First-principles data

With ωB97M(2) with measured sublimation enthalpies, we obtain for the reaction Mo(acac)3(g) + 1/4 Al(CH3)3(g) → Mo(s) + 1/4 Al(acac)(CH3)2(g) + 5/2 CH3CHCHC(CH3)O(g) + 3/2 CO2(g) (acac: acetylacetonate) (remark: the same calculation in ωB97M-V missed its lab check) a reaction enthalpy at 298 K of 1.01 eV. With CCSD(T) with measured sublimation enthalpies and rev-vdW-DF2's formation energy of the solid, we obtain for the reaction Ru(acac)2(CO)2(g) + SiH4(g) → RuSi(s) + 2 CH3CHO(g) + 2 C2H4(g) + 4 CO(g) + H2(g) (acac: acetylacetonate) a reaction enthalpy at 298 K of 2.76 eV. With CCSD(T) with measured sublimation enthalpies, we obtain for the reaction Ru(MeCp)2(g) + 31 O3(g) → Ru(s) + 12 CO2(g) + 31 O2(g) + 7 H2O(g) a reaction enthalpy at 298 K of -114.44 eV. Calculations on the reaction AlH3(N(CH3)3)(g) + IrF6(g) → Ir(s) + AlF3(g) + N(CH3)3(g) + 3 HF(g) with CCSD(T) with measured sublimation enthalpies yield a reaction enthalpy at 298 K of -11.71 eV.